First-principles data

Compound, Case, Functional, Remark, ΔΔE_ads vs. clean surface (positive = weaker binding) [eV]
CH3 on C6H6-precovered Mo(321) (1.2 C6H6/nm²), supercell area of 1.67 nm², optB88-vdW//rev-vdW-DF2, the same calculation in rev-vdW-DF2 missed its lab check on clean surfaces; the clean surface's cell may differ in width, 0.02